Simulation summary

When a (100) slab of BaMgF₄ (space group #63) (BaMgF₄ termination above BaMgF₄) is calculated with r2SCAN meta-GGA, the outer atoms move out from slab middle (Ba) is -0.06 Å and the outer atoms move out from slab middle (Mg) is -0.15 Å.